DFT results

SiO2, knocked-on silicon atom, α-quartz type, 4-fold O coordination, 180 atoms per supercell, 0 K, knock-on about 3° off [0001], at 42° to the vector to a bonded atom, aimed 0.9 Å wide of the O atom 4.3 Å downrange by r2SCAN molecular dynamics → maximum kinetic energy of any atom other than the PKA at a recoil energy of 11.9 eV 1.9 eV, maximum kinetic energy of any atom other than the PKA at a recoil energy of 17.2 eV 2.5 eV, maximum kinetic energy of any atom other than the PKA at a recoil energy of 20.6 eV 3.1 eV, maximum kinetic energy of any atom other than the PKA at a recoil energy of 24.8 eV 3.3 eV, maximum kinetic energy of any atom other than the PKA at a recoil energy of 29.7 eV 3.7 eV, maximum kinetic energy of any atom other than the PKA at a recoil energy of 35.7 eV 4.1 eV
BN, knocked-on nitrogen atom, hexagonal BN structure, bonded to 3 B, 192-atom cell at 0 K, at r2SCAN+rVV10's lattice, kicked about 3° off [11-20], 33° from pointing at a bonded neighbour, on a line that passes 0.1 Å from the N atom 2.5 Å ahead by r2SCAN molecular dynamics → maximum kinetic energy of any atom other than the PKA at a recoil energy of 11.9 eV 2.7 eV, maximum kinetic energy of any atom other than the PKA at a recoil energy of 17.2 eV 3.8 eV, maximum kinetic energy of any atom other than the PKA at a recoil energy of 20.6 eV 4.4 eV, maximum kinetic energy of any atom other than the PKA at a recoil energy of 24.8 eV 5.2 eV, maximum kinetic energy of any atom other than the PKA at a recoil energy of 29.7 eV 5.9 eV, maximum kinetic energy of any atom other than the PKA at a recoil energy of 32.6 eV 6.3 eV
Sb2Te3, recoiling Te atom, tetradymite structure, bonded to 3 Sb, 140-atom cell at 0 K, at r2SCAN+rVV10's lattice, kicked about 3° off [000-1], 121° from pointing at a bonded neighbour, on a line that passes 2.2 Å from the Sb atom 4.8 Å ahead by r2SCAN molecular dynamics → maximum kinetic energy of any atom other than the PKA at a recoil energy of 6.91 eV 0.8 eV, maximum kinetic energy of any atom other than the PKA at a recoil energy of 8.29 eV 1.2 eV, maximum kinetic energy of any atom other than the PKA at a recoil energy of 9.95 eV 0.9 eV, maximum kinetic energy of any atom other than the PKA at a recoil energy of 10.9 eV 1.0 eV, maximum kinetic energy of any atom other than the PKA at a recoil energy of 11.9 eV 1.0 eV
MoS2, knocked-on sulfur atom, 2H stacking, PKA with 3 bonded Mo, 150-atom cell, 0 K, lattice from r2SCAN+rVV10, launched along [0.7 0.3 -1 0.48] (31° from a bonded neighbour), path 0.8 Å from the S atom 4.4 Å in front by r2SCAN molecular dynamics → maximum kinetic energy of any atom other than the PKA at a recoil energy of 42.8 eV 8.9 eV, maximum kinetic energy of any atom other than the PKA at a recoil energy of 46.9 eV 9.2 eV, maximum kinetic energy of any atom other than the PKA at a recoil energy of 51.4 eV 9.5 eV
ordered In0.5Ga0.5As, knocked-on gallium atom, CuAu-ordered zinc blende, PKA bonded to 4 As, 144-atom supercell, 0 K, recoil along [0.32 -1 -0.62], 23° from the nearest bond direction, impact parameter 1.0 Å to the As atom 2.3 Å ahead by r2SCAN molecular dynamics → maximum kinetic energy of any atom other than the PKA at a recoil energy of 6.91 eV 3.2 eV, maximum kinetic energy of any atom other than the PKA at a recoil energy of 8.29 eV 3.9 eV, maximum kinetic energy of any atom other than the PKA at a recoil energy of 9.95 eV 4.6 eV, maximum kinetic energy of any atom other than the PKA at a recoil energy of 11.9 eV 5.6 eV, maximum kinetic energy of any atom other than the PKA at a recoil energy of 14.3 eV 6.6 eV, maximum kinetic energy of any atom other than the PKA at a recoil energy of 17.2 eV 7.9 eV
WSe2, knocked-on tungsten atom, 2H stacking, CN = 6 (Se), 150-atom cell, 0 K, cell parameters from r2SCAN+rVV10, launched in the [-0.32 1 -0.68 -0.47] direction, 16° off the nearest bond, miss distance 0.7 Å from the Se atom 2.4 Å in front by r2SCAN molecular dynamics → maximum kinetic energy of any atom other than the PKA at a recoil energy of 6.91 eV 2.7 eV, maximum kinetic energy of any atom other than the PKA at a recoil energy of 9.95 eV 4.2 eV, maximum kinetic energy of any atom other than the PKA at a recoil energy of 14.3 eV 6.6 eV, maximum kinetic energy of any atom other than the PKA at a recoil energy of 17.2 eV 8.2 eV, maximum kinetic energy of any atom other than the PKA at a recoil energy of 20.6 eV 10.1 eV, maximum kinetic energy of any atom other than the PKA at a recoil energy of 24.8 eV 12.5 eV